Q: What does rev-vdW-DF2 give for NiCp adsorbed on Al/Ni-terminated NiAl(110) precovered with 0.6 Ni(Cp) per nm² (1.64 nm² cell)?
A: The shortest bond from adsorbate Ni to surface Ni is 2.40 Å, the shortest bond from adsorbate Ni to surface Al is 2.48 Å, the longest Ni-C bond length within the adsorbate is 2.12 Å and the C-C bond length within the adsorbate is 1.43 Å.

Task: estimate the RPBE on rescaled PBEsol geometries result for the surface step with line direction [1-11] on the (110) plane of MoSi2 (C11b structure, unreconstructed, one layer high, from the vicinal (2 1 -1) surface with terraces 5.9 Å wide, third lowest-energy edge termination in PBEsol at midway chemical potentials, whose least coordinated atom is Mo with 5 neighbours, with 1 fewer Si atom per period than the crystal and its terraces would have) (remark: the same calculation in r2SCAN+rVV10 missed its lab check).
Answer: step formation energy per period (chemical potentials midway between the pure elements' limits) 1371 meV, step formation energy per length (chemical potentials midway between the pure elements' limits) 300.7 meV/Å, step formation energy per period (Mo-rich, at pure Mo's chemical potential) 1022 meV and step formation energy per period (Si-rich, at pure Si's chemical potential) 1721 meV

Q: What does ωB97X-D3(BJ) give for the gas-phase oxidative addition Ru(cymene) + SiH2Cl2 → RuH(SiHCl2)(cymene) (cymene: p-cymene)?
A: The Si-H distance (reacting bond in the second reactant) is 1.47 Å, the Si-H Mayer bond order (reacting bond in the second reactant) is 0.94 and the Hirshfeld charge on the Si in the second reactant is 0.35 e.

Q: What does r2SCAN + T-matrix and Boltzmann transport give for hydrogen substituting for arsenic (H_{As}) in cubic BAs (charge -1, 1 unpaired electron, H relaxed off the site, no free-carrier scattering, 1e20 defects/cm³) (remark: this method missed its lab check on dopants that give free carriers; leaves out scattering by the defect's spin or reorientation)?
A: The lattice thermal conductivity at 200 K is 142 W/(m K), the lattice thermal conductivity at 400 K is 88.4 W/(m K) and the lattice thermal conductivity at 600 K is 70.9 W/(m K).

Task: estimate the r2SCAN+rVV10//rev-vdW-DF2 result for the reaction Mo((CH3)3CN)2(HN(CH3)2)(N(CH3)2)(NH)* → Mo((CH3)3CN)2(N(CH3)2)(NH)* + HN(CH3)2* on Mo/N-terminated β-Mo2N(001) (remark: the same calculation in rev-vdW-DF2 missed its lab check).
Answer: activation barrier from the adsorbed reactant 0.12 eV

Q: What does LDA give for Hf0.75Zr0.25O2 (polar orthorhombic Pca2₁) doped with La on 6.25% of the cation sublattice and charge-balanced by vacancies on 1.56% of O sites (stress-free, one quasi-random Hf23Zr7La2O63 cell, single domain, axis 1 the long one and 3 along the polarization as counted from fluorite) (remark: not checked against measurements)?
A: The piezoelectric constant d33 is -3.2 pm/V, the piezoelectric constant d31 is -1.1 pm/V, the piezoelectric constant d32 is -2.4 pm/V, the piezoelectric constant d15 is -2.0 pm/V, the piezoelectric constant d24 is 7.8 pm/V and the piezoelectric constant d33,f of a clamped film (along c) is -4.39 pm/V.

Task: estimate the DD-r2SCAN result for N on O's site next to interstitial H in monoclinic HfO2 (P21/c) (on the O site with 3 Hf neighbours at a mean 2.08 Å, net spin 1 μB at charge +3 and 0 μB at charge +2, in a metastable form at charge +2) (remark: one charge is never the lowest (negative U); it has rearranged away from the named sites; the pair isn't bound at some charges; such barriers missed their lab check, and real ones can be far lower).
Answer: Marcus capture barrier (electron capture at charge +3) 1.07 eV

Task: estimate the r2SCAN+rVV10 result for a supported Ti_5 cluster on a single layer of WSe2 (lowest heaped or upright form).
Answer: shortest Ti-Ti distance within the cluster 2.42 Å, shortest distance to a surface Se atom 2.42 Å, net Bader charge on the cluster 2.48 e, net Hirshfeld spin moment on the cluster 2.1 μB and adhesion energy against the free cluster frozen in this shape (positive if bound) 4.62 eV